dissociation of adsorbed Si$_{3}$H$_{8}$ into adsorbed SiH$_{3}$SiH$_{2}$ and SiH$_{3}$ on the Ni/Si-terminated NiSi(111) surface bearing 1.3 N,N'-diisopropylacetamidinate (iPr-amd) per nm², 1.54 nm² cell, iPr-amd: N,N'-diisopropylacetamidinate by harmonic transition-state theory on rev-vdW-DF2 (remark: this method missed its lab check on clean surfaces' barriers; the layer rearranges into a higher form than its reference, and a lower one may exist) -> log10 k$_{b}$ (s⁻¹ per site, unit coverages) at 300 °C -4.5, log10(s$_{r}$) at 300 °C, with s$_{r}$ the reactive sticking coefficient without blocking by the layer -5.1
reaction Rh(EtCp)(chd)* → Rh(cyclo[C(CHCH3)CHCHCHCH])(chd)* + H* on Rh(100), chd: 1,3-cyclohexadiene by harmonic transition-state theory on r²SCAN+rVV10//rev-vdW-DF2 (remark: the same calculation in rev-vdW-DF2 missed its lab check on barriers; a bond is so stretched that an adsorbate may be little more than its pieces; an adsorbate's ring lies on the surface, and has nearly left its metal) -> log10 k$_{b}$ (s⁻¹ per site, unit coverages) at 300 °C -20.0
surface reaction N$_{2}$O_ads → N$_{2}$_ads + O_ads on Mo(110) with 8.9 × 10¹⁴ cm⁻² of preadsorbed Cl, A = 1.12 nm² by harmonic transition-state theory on RPBE//rev-vdW-DF2 (remark: the layer rearranges into a higher form than its reference, and a lower one may exist; the barrier may be far too high, as the path may not begin at the reactant's lowest pose) -> log10 k$_{b}$ (s⁻¹ per site, unit coverages) at 300 °C -25.0